Calculated properties

At the r²SCAN+rVV10 level, a free-standing (100) slab of polar orthorhombic (Pca21) ZrO2 with 6 cation layers (polar axis c, 1×2 cell, bare, doped with 2 Gd for Zr and 1 O vacancy per 51 Å² cell, dopants in the middle layers) (remark: not checked against measurements; the doped film is only metastable) shows a ⟨ECoN⟩ of Gd of 6.05, an average bond length around gadolinium of 2.260 Å, an average net Bader charge per Gd atom of 2.08 e, a nearest-neighbor Gd–Gd distance of 3.70 Å, a shortest Gd–vacancy distance d(Gd–V_O) of 2.07 Å and an average change in bond vectors far from the dopants of 0.13 Å. According to r²SCAN+rVV10, a free-standing (100) slab of polar orthorhombic (Pca21) HfO2 with 6 cation layers (Gd-doped in the second cation plane, 2 Hf replaced and 1 O removed per 1×2 cell of 51 Å², no adsorbates, polar axis c) (remark: not checked against measurements) has a ⟨ECoN⟩ of Gd of 5.9, an average bond length around gadolinium of 2.260 Å, an average net Bader charge per Gd atom of 2.08 e, a nearest-neighbor Gd–Gd distance of 3.64 Å, a shortest Gd–vacancy distance d(Gd–V_O) of 1.98 Å and an average change in bond vectors far from the dopants of 0.02 Å.